Compound; Symmetry; Case; Functional; Result
rutile OsO2; -; spin-orbit: if heavy; Ziman's formula (on r2SCAN's electron-phonon coupling, with PBEsol's spin-orbit correction); temperature coefficient of the phonon-limited resistivity at 300 K (r2SCAN, with any spin-orbit correction) 0.544 % per K
wolframite-type ScNbO4; P2/c; -; r2SCAN; "volumetric mass density 4.80 g/cc; E_hull (compound itself excluded from the hull) -54 meV per atom; cohesive energy per atom 7.00 eV/atom"